Calculated properties

| formula | system | theory | remark | isotropic component of the boron-11 hyperfine interaction [MHz] | A_dip(¹¹B) (A∥ = A_iso + 2A_dip) [MHz] |
|---|---|---|---|---|---|
| c-boron nitride | complex of C on the N site and a N monovacancy (CN–VN), charge -1, spin 1/2, about Cs symmetry, nucleus: B with 2 N at 1.53 to 1.54 Å and 1 C at 1.56 Å, 2.53 Å from the atom with the most spin | HSE06 hybrid DFT | in a test radical the isotropic part was over 25% off the all-electron value | 71.8 | 7.93 |